At the r2SCAN meta-GGA level, Ba2Ca2Mg15 in R-3m shows an absorption of a small sphere in water (400 to 700 nm) of 20 μm²/μm³ and an absorption of a small sphere in water (700 to 1350 nm) of 3.0 μm²/μm³.
At the HSE06 hybrid DFT level, C4H6CdO2S4 in C2/c shows a computed least direct gap of 3.38 eV and a computed band gap with spin-orbit coupling of 3.36 eV.